Simulation summary

Ni1 Rh1 Sb6 [C2/m] was studied in r2SCAN+rVV10, where its G equals 48 GPa and its tensile modulus equals 123 GPa.
Cu2 Hg1 S1 Si1 Te3 [Cm] was studied in r²SCAN, where its G equals 24 GPa and its tensile modulus equals 64 GPa.